Calculated properties

As4CoNi3Sc in P3m1, trigonal
functional: r²SCAN+rVV10
theoretical bandgap energy: 0.00 eV

HfLa2O4 in P3m1, trigonal
functional: r2SCAN
E_form: -3.42 eV per atom

B3H11Li2 in P1, triclinic
functional: r2SCAN
mass per unit volume: 0.72 g cm⁻³
E_compound − E_competing phases: 39 meV per atom
atomization energy per atom: 3.23 eV per atom

HNZr in P-62m, hexagonal
functional: derived from the RPA on a second structure type (on r²SCAN's orbitals)
absolute value of ΔE_RPA relative to the ZrBeSi structure type: 112 meV per atom

BaAgZnO3 in P21/c
functional: r2SCAN
theoretical bandgap energy: 1.27 eV

Ni2Bi in Pnma
functional: r²SCAN+rVV10
magnetic moment: 0.00 μ_B/atom

BiCuNi2O6 in Ibca
functional: r²SCAN+U+rVV10
E_form: -0.96 eV per atom

Cu5LaSi in P21/m, monoclinic
functional: r2SCAN
mass per unit volume: 7.33 g cm⁻³
E_compound − E_competing phases: 24 meV per atom
atomization energy per atom: 4.28 eV per atom
D(EF): 0.37 per eV per atom